Computed values

Compound & Symmetry & System & Theory & Remark & Result \\
\hline
wurtzite beryllium selenide & P63mc & temperature: 300 & Boltzmann equation in r2SCAN & - & avg. lattice thermal conductivity (LTC) at room temperature with the r2SCAN meta-GGA 81.2 W/m·K; lattice thermal conductivity along the least conductive direction at room temperature (BTE, r2SCAN) 80.42 W/m·K; highest-to-lowest directional ratio of lattice thermal conductivity κl at room temperature obtained by solving the BTE with r2SCAN force constants 1.01; mean phonon Γ/ω at room temperature (r2SCAN BTE) 0.21 %; Wigner coherence term as a fraction of the total lattice thermal conductivity at room temperature (r2SCAN, Boltzmann transport) 0.03 % \\
Ta2MoTcNi2B4(011) slab & Pmm2 & NM calculation & r²SCAN & - & γ_surf 3.4 J m⁻² \\
ordered Ba0.5Sr1.5SiO4 & P21 & - & r²SCAN & - & volume per atom 14 Å3/atom \\
ordered Ba0.5Sr0.5CuAs & P-3m1 & - & r²SCAN & - & crystal density 5.87 g/cm^3; formation energy with respect to competing phases 1 meV/atom; energy of cohesion 3.82 eV per atom; density of states at the Fermi level 0.06 per eV per atom \\
SrBiTi2O6 & Fm-3m & - & r²SCAN & the magnetic order is undecided & magnetic moment per atom 0.0 μB per atom \\
KLa2Mn2O7 & I4/mmm & - & r²SCAN & - & volume-normalized absorption cross-section of a small spherical particle in water, averaged over λ = 400–700 nm 12.7 μm² per μm³ \\
HfSn3O8(100) slab & P2/m & - & r²SCAN & - & γ_surf 1.5 J m⁻² \\
SnGeTe2 & Pmc21 & - & r2SCAN+rVV10 & - & volume per atom 30 Å3/atom \\
Hg2GaSCl2 & C2/m & - & HSEsol & - & high-frequency relative permittivity 4.47; lowest zone-centre optical mode frequency 18 cm-1; highest Γ-point phonon frequency including LO–TO splitting 386 cm-1 \\
Ga2SnSe3 & P3m1 & - & r²SCAN & - & enthalpy of formation -0.6 eV per atom \\
Na4CrSbO6 & C2 & - & r2SCAN+U & - & crystal density 4.46 g/cm^3; formation energy with respect to competing phases -4 meV/atom \\
Na6Cd9TiSn2O18 & C2 & temperature: 300 & Boltzmann equation in PET-MAD, on a structure that the potential relaxed and DFT didn't & - & off-diagonal fraction κOD/κL at room temperature (phonon Boltzmann transport, MLFF) 33.82 %; four-phonon scattering rate normalized to the total rate for heat-carrying phonons at room temperature (BTE with MLP force constants) 6.4 %; phonon mean free path at 50% cumulative lattice thermal conductivity at room temperature (BTE, machine-learning potential) 11.3 nm; a-axis lattice thermal conductivity at room temperature (BTE, machine-learned potential) 2.03 W/m·K; phononic thermal conductivity κph parallel to the crystallographic b axis at room temperature from the BTE with a machine learning potential (MLP) 2.20 W/m·K; lattice thermal conductivity κL in the c direction at room temperature from the phonon BTE with a machine learning interatomic potential 1.32 W/m·K \\